DFT results

## C2Hf2N3NbTi2 in Imm2
SevenNet-0 (machine-learned potential) results
K0: 277 GPa

## ordered Cd0.5Zn0.5S in P3m1
HSE06 results
calculated largest energy gap near the Fermi level: 2.521 eV
calculated E_LUMO − E_HOMO: 2.521 eV

## TaW(010) in Cmmm, slab thickness = 6.9 Å
LDA results
remark: doubtful: it includes the strain energy of another functional's geometry
surface energy: 3.26 J/m^2

## GeSi2 in P-3m1, neutral Ge interstitial, under -1.2% of biaxial strain in the (0001) plane ({111} on the underlying cubic axes), 54-atom cell, Ge-rich
PET-OMAD-S (machine-learned potential) results
ΔEf: 3.38 eV

## fcc Ti(001), slab thickness = 6.2 Å
PBE results
surface energy: 1.63 J/m^2
experiment: Ti (phase not stated): mean surface energy = 1.69 J/m² (at the melting point)

## ordered HfTe1.5S1.5, selenium substituting for sulfur (next to 2 Hf and 1 Te) in a sheet, 1/12 substitution
PBE results
electronic DOS in a window of about ±0.4 eV centered on the Fermi energy: 0.209 states/eV per atom

## greenockite (CdS), (10-10) surface, slab thickness = 7.3 Å
PBE results
⟨dNN⟩: 2.487 angstrom
geometric slab thickness excluding atomic radii: 5.321 angstrom
minimum atomic pair distance r_min: 2.446 angstrom

## Au2Hf in I4/mmm
PBEsol results
lattice constant a: 3.519 angstrom
unit-cell edge length c: 8.653 angstrom
experiment: a = 3.527, c = 8.663 Å (MoSi2 type)